Simulation summary

formula & space group & case & functional & result & experiment \\
\hline
La2Zr2O7 & Fd-3m & (211) surface & r2SCAN & surface energy per unit area 1.71 J/m² & - \\
BeGeN$_{2}$ & Pna2$_{1}$, orthorhombic & (110) face & r2SCAN & surface energy per unit area 2.10 J/m² & - \\
TlMnF$_{4}$ & C2/c, monoclinic & - & r²SCAN+U & K$_{0}$ 38 GPa & - \\
Er2Ir3Si & R-3m & - & r2SCAN & V/N 17.0 Å³ per atom & - \\
AgCuAl$_{2}$S$_{4}$ & I-42m, tetragonal & - & r2SCAN & ΔH$_{f}$ -0.90 eV/atom & - \\
TlPt$_{2}$Se$_{3}$ & P-3m1, trigonal & temperature: 900, bands: hse06, carriers: holes, doping: 19 & perturbation theory (r²SCAN) & electronic dielectric constant supplied to AMSET 19.5 & - \\
Sc$_{2}$IrIn & Fm-3m, cubic & spin-orbit: if heavy & Eliashberg theory (on r²SCAN's linear response, with PBEsol's spin-orbit correction) & T$_{c}$ from the isotropic Eliashberg equations using r2SCAN with any SOC correction applied 0.8 K; superconducting transition temperature from anisotropic Eliashberg theory in r2SCAN, including any correction for spin-orbit coupling 0.8 K; r2SCAN e-ph coupling parameter λ (incl. SOC correction, if any) 0.53; logarithmic average phonon frequency ω$_{log}$ in r2SCAN, including any spin-orbit correction 7.9 meV; linear specific heat coefficient γ$_{el}$ (r2SCAN, incl. any SOC correction) 6.62 mJ/(mol K²); clean-limit London penetration depth (r2SCAN, with any spin-orbit correction) 70 nm & - \\
magnesium thioindate (MgIn$_{2}$S$_{4}$) & Fd-3m, cubic & - & r2SCAN & density 4.03 g/cm3; E$_{hull}$ (compound itself excluded from the hull) -10 meV/atom; cohesive energy of the solid 3.66 eV/atom & density 4.132 g/cm³ (spinel, X-ray density) \\
Li4MgPd6Ag4Si16 & F-43m & - & r2SCAN & V/N 15.6 Å³ per atom & - \\
In$_{3}$VO$_{6}$ & Ia-3, cubic & - & r²SCAN+U & calculated E$_{g}$^dir 1.23 eV; calculated energy gap including spin-orbit interaction 1.20 eV & - \\
Ag3AsS4 & Pmn21 & - & r2SCAN & EPC constant λ at a p-type doping level of 0.1 holes/atom (r2SCAN) 1.17; logarithmic average frequency of the Eliashberg function α²F(ω) from r2SCAN with 0.1 doped holes per atom 5.1 meV; r2SCAN-based critical temperature for superconductivity in anisotropic theory under p-type doping of 0.1 holes per atom 5.1 K; r2SCAN-calculated critical temperature for superconductivity at a hole doping level of 0.1 per atom 4.9 K & - \\
MgGa2SiN4 & I-42m & - & r2SCAN & density 4.69 g/cm3; E$_{hull}$ (compound itself excluded from the hull) 29 meV/atom; cohesive energy of the solid 4.87 eV/atom & - \\